Simulation summary

Formula, Symmetry, System, Theory, Remark, Result
monoclinic ZnSn2PbSe3S, "Cm, monoclinic", -, DFT-PBEsol, -, polycrystalline longitudinal elastic wave velocity vl 2.787 km s⁻¹; polycrystalline shear wave velocity 1.469 km s⁻¹; Debye temperature ΘD from the average sound velocity 164.3 K
cubic NiIrBa2O6, "Fm-3m, cubic", -, hybrid DFT (HSE06), -, E_f -1.79 eV/atom
orthorhombic B5N3PAs, "Imm2, orthorhombic", -, DFT (r2SCAN), -, volume per atom 8.3 A^3/atom
hexagonal CuLuO2, "P6_3/mmc, hexagonal", -, DFT (r2SCAN), -, calculated minimum vertical band gap 2.854 eV
orthorhombic Ag2GeSiS4, "Fmm2, orthorhombic", -, PET-OMat-S (machine-learned potential), -, volume per atom 22.1 A^3/atom
monoclinic Hg2Cd4S3TeSe2, "Cm, monoclinic", under biaxial strain of -2.4% in the (001) plane, HISS, -, calculated minimum vertical band gap 0.960 eV; elastic strain energy 9.603 meV/atom; average in-plane stress (tensile positive) -2.337 GPa
LiTiRhSi, F-43m, -, DSH, -, calculated minimum vertical band gap 2.217 eV
orthorhombic NiCu2Ta4, "Cmmm, orthorhombic", -, HSEsol, -, "near-Fermi-level density of states (DOS, window half-width ≈ 0.4 eV) 0.657 states/eV per atom; largest normal-mode wavenumber at the simulation cell's Brillouin-zone center 313.7 cm⁻¹; E_mix (ref. Ta4Cu3 and Ta4Ni3, both P6/mmm) 23.16 meV/atom"
tetragonal In2AgSbS2, "I-4m2, tetragonal", -, DFT-PBEsol, -, elastic modulus C44 19.43 GPa; Hill-averaged Poisson ratio 0.366; polycrystalline longitudinal elastic wave velocity vl 3.771 km s⁻¹; polycrystalline shear wave velocity 1.734 km s⁻¹; Debye temperature ΘD from the average sound velocity 193.6 K
Nb3W2Mo, P2/m, -, LDA (VWN), -, "near-Fermi-level density of states (DOS, window half-width ≈ 0.2 eV) 0.613 states/eV per atom"
SnSiGe2, R3m, at 0.5 GPa, DFT (r2SCAN), -, volume per atom 24.7 A^3/atom
Mg5S2Te3, I-4m2, -, PBEsol+D3(BJ), -, E_f -1.02 eV/atom
Rb2HgO2, I4/mmm, -2% biaxial strain in the (110) plane, DFT-PBEsol, -, lowest optical phonon frequency at Γ (imaginary shown as negative) 53.01 cm⁻¹; orientation-averaged phonon thermal conductivity at 300 K 2.325 W/m·K; phonon thermal conductivity perpendicular to the c-axis at 300 K 1.875 W/m·K; c-axis lattice thermal conductivity at 300 K 3.222 W/m·K; average κL at 300 K (isotopically pure) 2.333 W/m·K
H2I3, Fdd2, -, DFT (LDA), -, volume per atom 27.8 A^3/atom
tetragonal ZnMgS2, "I-42d, tetragonal", uniaxial strain ε = +2% along [110], DFT (r2SCAN), -, calculated minimum vertical band gap 3.310 eV
Ca2MgSi3, R-3m, -, AM05, -, "near-Fermi-level density of states (DOS, window half-width ≈ 0.2 eV) 0.336 states/eV per atom"
InSbF6, C2/m, +0.75% shear strain between [100] and [010], hybrid DFT (HSE06), doubtful: the cell may not be fully relaxed, calculated minimum vertical band gap 4.899 eV
monoclinic NbTaIn2O8, "P2, monoclinic", "+1.5% biaxial strain parallel to (010), zero out-of-plane strain", DFT-PBEsol, -, elastic strain energy 6.853 meV/atom; average in-plane stress (tensile positive) 5.891 GPa
monoclinic Al6AgCuNi4, "C2/m, monoclinic", -, MS1, -, "near-Fermi-level density of states (DOS, window half-width ≈ 0.4 eV) 0.304 states/eV per atom"
tetragonal ZnLu2Mg, "P4/mmm, tetragonal", -, hybrid DFT (HSE06), -, E_f -0.22 eV/atom
Mg3Zr, P4/mmm, -, PET-OMAD-S (machine-learned potential), -, volume per atom 21.7 A^3/atom
orthorhombic Al2Fe2Re3Cr, "Fmmm, orthorhombic", -, DFT-PBEsol, -, mean nearest-neighbour (NN) distance of rhenium for a coordination number of 14 2.723 Å
NaLi3B2F10, C2/m, "+1% biaxial strain in the (001) plane, other dimensions held", HISS, -, lowest optical phonon frequency at Γ (imaginary shown as negative) -86.57 cm⁻¹
orthorhombic Al5MoTi2, "Pmmm, orthorhombic", -, DFT (r2SCAN), -, E_f -0.39 eV/atom
hexagonal Ni3SbSn2, "P6/mmm, hexagonal", -, DFT (LDA), -, volume per atom 16.4 A^3/atom
brownmillerite-type In2Sr2O5, -, uniaxial strain ε = +1.6% along [100], DFT (r2SCAN), -, lowest optical phonon frequency at Γ (imaginary shown as negative) 56.48 cm⁻¹; direction-averaged optical dielectric constant 3.863; direction-averaged n(0) 1.966
NiGaSb, R-3m, -, SCAN, doubtful: it includes the strain energy of another functional's geometry, E_f -0.24 eV/atom
EuGe2-type barium silicide, -, under biaxial strain of +0.75% in the (0001) plane, r2SCAN+D3(BJ), -, "near-Fermi-level density of states (DOS, window half-width ≈ 0.2 eV) 0.316 states/eV per atom; average electron speed at the Fermi level 5.858 10⁵ m/s; elastic strain energy 1.283 meV/atom; average in-plane stress (tensile positive) 1.003 GPa"
AgTaCl6, R-3, at 1 GPa, HISS, -, calculated minimum vertical band gap 3.778 eV
tetragonal SnGaAg2Sr, "I4mm, tetragonal", -, DFT (r2SCAN), -, E_f -0.36 eV/atom
tetragonal AgK2OI, "P4/mmm, tetragonal", -, DFT-PBEsol, -, elastic modulus C33 124.0 GPa; elastic modulus C44 15.90 GPa; Hill-averaged Poisson ratio 0.253; polycrystalline longitudinal elastic wave velocity vl 3.545 km s⁻¹; polycrystalline shear wave velocity 2.038 km s⁻¹; Debye temperature ΘD from the average sound velocity 228.0 K
tetragonal InTi2YC, "P4/mmm, tetragonal", with the lattice vectors of ScTi2InC, HISS+SOC, -, calculated band gap 0.00 eV